At the GFN1-xTB (tight binding) level, trigonal zirconium diselenide (No. 164) (-4.5% uniaxial strain along [11-20]) (remark: doubtful: it relaxed to a cell whose proportions differ from the given one's by over 8%) shows a strain energy E$_{s}$ of 12.05 meV/atom and an applied uniaxial stress (σ > 0 for tension) of -3.608 GPa.
According to PET-OMat-S (machine-learned potential), tetragonal barium tritelluride (No. 113) (+1.2% uniaxial strain along [100]) has a strain energy E$_{s}$ of 0.293 meV/atom and an applied uniaxial stress (σ > 0 for tension) of 0.245 GPa.
At the PBE level, monoclinic Cd$_{7}$SSe$_{2}$Te$_{4}$ (No. 8) (-0.8% biaxial strain in the (001) plane) shows a strain energy E$_{s}$ of 0.696 meV/atom and an average in-plane stress (tensile positive) of -0.342 GPa.
According to PBEsol, orthorhombic InGa$_{2}$As$_{2}$Sb (No. 44) (+2% biaxial strain in the (001) plane, other dimensions held) has a strain energy E$_{s}$ of 8.021 meV/atom and an average in-plane stress (tensile positive) of 2.338 GPa.